Computed values

When a slab model of the monoclinic Hf0.5Zr0.5O2 (-111) surface (P21/c, free-standing, 5 cation layers) (3 NH3 adsorbed on each side of the slab per 44 Å² cell, alternating Hf and Zr cation planes) is calculated with r2SCAN+rVV10 (remark: not checked against measurements; sensitive to the arrangement of H), the average bond length of 2-fold cation-coordinated NH2 at the termination with the lower vacuum level is 2.27 Å, the average partial charge (Bader) on NH2 attached to 2 cations on the face where the vacuum level is lower is -0.64 e, the mean bond distance of NH3 attached to 1 cation on the side with the lower vacuum level is 2.45 Å, the average NH3 Bader charge on the termination with the lower vacuum level (species bound to 1 cation) is 0.03 e, the ⟨M–O⟩ bond length of 3-coordinated O at the lower-vacuum-level termination is 2.12 Å and the average Bader charge QB of oxygen with 3 neighbouring cations at the face where the vacuum level is lower is -1.32 e.
When a slab model of the monoclinic ZrO2 (011) surface (P21/c, free-standing, 8 cation layers) (after adsorption of 1 NH3 per 38 Å² on each of the two surfaces) is calculated with r2SCAN+rVV10 (remark: not checked against measurements), the avg. M–NH2 bond length (surface NH2, bound to 2 cations) is 2.32 Å, the ⟨q_Bader⟩ of μ_2-NH2 at the surface is -0.61 e, the mean cation–O bond length for 3-coordinate O at the surface is 2.12 Å, the average Bader charge of 3-fold coordinated surface O is -1.32 e, the average M–OH bond length for surface OH coordinated to 1 cation is 1.96 Å and the mean Bader charge of surface μ_1-OH is -0.67 e.
We ran r2SCAN+rVV10 on a freestanding (001)-oriented HfO2 thin film 6 cation layers thick, cut from the ferroelectric orthorhombic Pca2_1 phase (spontaneous polarization along c, positive termination takes up 1 NH2⁻ and negative termination 1 H⁺, both per 26 Å²) (remark: not checked against measurements) and found that its mean bond length ⟨d⟩ between NH2 and its 2 cation neighbours on the face with positive bound charge is 2.34 Å, its average QTAIM charge of NH2 with 2 cation neighbors at the surface with positive polarization charge is -0.65 e, its mean cation–O bond length for 2-coordinate O on the positively polarized surface is 1.98 Å, its avg. Bader charge of O (CN = 2, +P surface) is -1.29 e, its mean cation–O bond length for 4-coordinate O on the positively polarized surface is 2.18 Å and its avg. Bader charge of O (CN = 4, +P surface) is -1.35 e.